First-principles data

HSE06 with spin–orbit coupling run on N2O4 (space group #2), electrons finished: S (600 K, doping 1e+18 cm⁻³) = -756 μV/K, S (600 K, doping 1e+19 cm⁻³) = -558 μV/K, S (600 K, doping 1e+20 cm⁻³) = -360 μV/K, S (600 K, doping 1e+21 cm⁻³) = -169 μV/K
HSE06 with spin–orbit coupling run on CaAg2O4 (space group I41/a), electrons finished: S (600 K, doping 1e+18 cm⁻³) = -655 μV/K, S (600 K, doping 1e+19 cm⁻³) = -457 μV/K, S (600 K, doping 1e+20 cm⁻³) = -262 μV/K, S (600 K, doping 1e+21 cm⁻³) = -96 μV/K
r²SCAN with spin–orbit coupling run on ScNbIr2Sb2 (space group #31), holes (remark: The undoped crystal's own electrons and holes change the coefficient by 10 μV/K or more up to 10¹⁸ per cm³ at 600 K and up to 10¹⁹ at 900 K, and the second set's often at heavier doping and lower temperature too. Those values, of which some even have their sign reversed, hang on the gap, and on giving electrons and holes the same relaxation time. HSE06 gives these bands a gap of 0.94 eV) finished: S (600 K, doping 1e+18 cm⁻³) = 392 μV/K, S (600 K, doping 1e+19 cm⁻³) = 380 μV/K, S (600 K, doping 1e+20 cm⁻³) = 190 μV/K, S (600 K, doping 1e+21 cm⁻³) = 56 μV/K
HSE06 with spin–orbit coupling run on La2Pt2O7 (space group #227), electrons finished: S (600 K, doping 1e+18 cm⁻³) = -631 μV/K, S (600 K, doping 1e+19 cm⁻³) = -434 μV/K, S (600 K, doping 1e+20 cm⁻³) = -241 μV/K, S (600 K, doping 1e+21 cm⁻³) = -87 μV/K
r²SCAN with spin–orbit coupling run on Ca4NF5 (space group #71), holes finished: S (600 K, doping 1e+18 cm⁻³) = 806 μV/K, S (600 K, doping 1e+19 cm⁻³) = 608 μV/K, S (600 K, doping 1e+20 cm⁻³) = 410 μV/K, S (600 K, doping 1e+21 cm⁻³) = 214 μV/K
HSE06 with spin–orbit coupling run on Sr2TaO3N (space group Cmcm), electrons finished: S (600 K, doping 1e+18 cm⁻³) = -542 μV/K, S (600 K, doping 1e+19 cm⁻³) = -344 μV/K, S (600 K, doping 1e+20 cm⁻³) = -148 μV/K
HSE06 with spin–orbit coupling run on Cu2CdGeTe2S2 (space group Fmm2), holes finished: S (600 K, doping 1e+18 cm⁻³) = 597 μV/K, S (600 K, doping 1e+19 cm⁻³) = 404 μV/K, S (600 K, doping 1e+20 cm⁻³) = 234 μV/K, S (600 K, doping 1e+21 cm⁻³) = 107 μV/K
r²SCAN with spin–orbit coupling run on GaAl3O6 (space group P-1), electrons finished: S (600 K, doping 1e+18 cm⁻³) = -459 μV/K, S (600 K, doping 1e+19 cm⁻³) = -265 μV/K, S (600 K, doping 1e+20 cm⁻³) = -101 μV/K
r²SCAN with spin–orbit coupling run on Mg2GaPN4 (space group Pmn21), electrons finished: S (600 K, doping 1e+18 cm⁻³) = -444 μV/K, S (600 K, doping 1e+19 cm⁻³) = -251 μV/K, S (600 K, doping 1e+20 cm⁻³) = -93 μV/K
HSE06 with spin–orbit coupling run on Sr4Al6CrO16 (space group I-4m2), electrons (remark: The electrons are so heavy that they may hop rather than move in bands, which the calculation assumes) finished: S (600 K, doping 1e+18 cm⁻³) = -724 μV/K, S (600 K, doping 1e+19 cm⁻³) = -526 μV/K, S (600 K, doping 1e+20 cm⁻³) = -327 μV/K, S (600 K, doping 1e+21 cm⁻³) = -121 μV/K
r²SCAN with spin–orbit coupling run on perovskite BiRhO3, holes (remark: The undoped crystal's own electrons and holes change the coefficient by 10 μV/K or more up to 10¹⁹ per cm³ at 600 K and up to 10²⁰ at 900 K, and the second set's often at heavier doping and lower temperature too. Those values, of which some even have their sign reversed, hang on the gap, and on giving electrons and holes the same relaxation time. r2SCAN usually makes a gap too narrow. HSE06 gives these bands a gap of 1.65 eV) finished: S (600 K, doping 1e+18 cm⁻³) = 165 μV/K, S (600 K, doping 1e+19 cm⁻³) = 528 μV/K, S (600 K, doping 1e+20 cm⁻³) = 369 μV/K, S (600 K, doping 1e+21 cm⁻³) = 178 μV/K
r²SCAN with spin–orbit coupling run on CuAlOSe (space group #129), electrons (remark: The undoped crystal's own electrons and holes change the coefficient by 10 μV/K or more up to 10²¹ per cm³ at 300 K, up to 10²¹ at 600 K and up to 10²¹ at 900 K, and the second set's often at heavier doping and lower temperature too. Those values, of which some even have their sign reversed, hang on the overlap, and on giving electrons and holes the same relaxation time. r2SCAN can close a real gap. HSE06 gives these bands no gap) finished: S (600 K, doping 1e+18 cm⁻³) = 49 μV/K, S (600 K, doping 1e+19 cm⁻³) = 49 μV/K, S (600 K, doping 1e+20 cm⁻³) = 48 μV/K, S (600 K, doping 1e+21 cm⁻³) = 16 μV/K
HSE06 with spin–orbit coupling run on BaAg2GeSe4 (space group #23), holes finished: S (600 K, doping 1e+18 cm⁻³) = 457 μV/K, S (600 K, doping 1e+19 cm⁻³) = 263 μV/K, S (600 K, doping 1e+20 cm⁻³) = 101 μV/K
r²SCAN with spin–orbit coupling run on La2SiO4Se (space group #57), holes finished: S (600 K, doping 1e+18 cm⁻³) = 711 μV/K, S (600 K, doping 1e+19 cm⁻³) = 512 μV/K, S (600 K, doping 1e+20 cm⁻³) = 314 μV/K, S (600 K, doping 1e+21 cm⁻³) = 117 μV/K
HSE06 with spin–orbit coupling run on SrGaSn (space group #194), holes finished: S (600 K, doping 1e+18 cm⁻³) = -15 μV/K, S (600 K, doping 1e+19 cm⁻³) = -15 μV/K, S (600 K, doping 1e+20 cm⁻³) = -15 μV/K, S (600 K, doping 1e+21 cm⁻³) = -4 μV/K
r²SCAN with spin–orbit coupling run on HgGaSbTe (space group #160), electrons (remark: The undoped crystal's own electrons and holes change the coefficient by 10 μV/K or more up to 10¹⁸ per cm³ at 300 K, up to 10¹⁹ at 600 K and up to 10¹⁹ at 900 K, and the second set's often at heavier doping and lower temperature too. Those values hang on the gap, and on giving electrons and holes the same relaxation time. r2SCAN can close a real gap. HSE06 gives these bands a gap of 0.01 eV) finished: S (600 K, doping 1e+18 cm⁻³) = -86 μV/K, S (600 K, doping 1e+19 cm⁻³) = -133 μV/K, S (600 K, doping 1e+20 cm⁻³) = -107 μV/K